Computed values

Formula & Symmetry & Case & Method & Remark & Result \\
\hline
CsTmS2 & R-3m, #166 & Cl_{S} defect, in the growth that favours it most & r2SCAN+rVV10 with HSE06 band edges & - & formation energy with Fermi level in mid gap -0.40 eV \\
VB3 & C2/m, #12 & (010) slab, outermost layer VB3, subsurface VB3 & r²SCAN & - & work function 4.9 eV \\
double perovskite Sr2InTaO6 & - & Ti_{Ta} defect & r2SCAN with HSE06 band edges & further charges may be stable & emission width at 300 K (electron capture at charge 0) 0.63 eV \\
BaNiCl5 & Immm, #71 & - & r2SCAN+U+rVV10 & - & layer thickness between outermost nuclei 3.15 Å; layer spacing in the crystal 5.26 Å; shortest contact between layers 3.32 Å \\
SrCa2Te3 & Immm, #71 & Sr_{i} defect & r2SCAN+rVV10 with HSE06 band edges & further charges may be stable & unpaired electrons (charge +2) 0.00; unpaired electrons (charge +1) 1 \\
Mg2AsN3 & Cmc21, #36 & N_{As} defect, in equilibrium with the phases into which the crystal would decompose & r2SCAN with HSE06 band edges & - & formation energy with Fermi level at valence band top (charge +4) 3.37 eV; formation energy with Fermi level at valence band top (charge +3) 3.41 eV; formation energy with Fermi level at valence band top (charge +1) 4.15 eV; formation energy with Fermi level at valence band top (charge 0) 5.67 eV; formation energy with Fermi level at valence band top (charge -1) 8.71 eV; formation energy with Fermi level at valence band top (charge -2) 12.08 eV \\
In3BiTe & P21/m, #11 & (10-1) slab, outermost layer In, subsurface Te & r2SCAN+rVV10 & - & surface energy 0.4 J/m² \\
HgCdTe2 & Pmn21 & Te on Hg's site & r2SCAN+rVV10 with HSE06 band edges & - & unpaired electrons (charge +2) 0.00; unpaired electrons (charge +1) 1; unpaired electrons (charge 0) 0.00 \\